First-principles data

HSE06 gives V_Ga near the Al$_{2}$O$_{3}$/In$_{0.5}$Ga$_{0.5}$As(001) interface with As termination (8.4 Å from interface 2 on the In$_{0.5}$Ga$_{0.5}$As side, lower As-terminated In$_{0.5}$Ga$_{0.5}$As (001) abutting Al$_{2}$O$_{3}$, 4×As coordination) (remark: one site in one model; a metastable level; this method missed its lab check) a transition level above valence band of In0.5Ga0.5As (-1/-2) of 0.13 eV, a transition level below conduction band of In0.5Ga0.5As (-1/-2) of 0.39 eV, a transition level above valence band of amorphous Al2O3 (-1/-2) of 3.72 eV and a transition level below conduction band of amorphous Al2O3 (-1/-2) of 1.72 eV.